Computed values

Formula, Case, Theory, Remark, q_Bader(reacting Ga) at the TS [e], q_Bader(reacting N) at the TS [e]
slab of GaN(10-10) with one NH2 adsorbed at each top-layer Ga site and one H at each top-layer N site, "etch step *Ga + *NH2 + HF(g) + HF(g) → *Ga-F + HF(g) + NH3(g) (HF turning NH2 into NH3, with a second HF as the proton's relay), 0.99 nm² cell", r2SCAN+rVV10, the saddle covers only a later part of the step; the saddle covers only part of the step; charges from the smooth valence density, 1.75, -1.29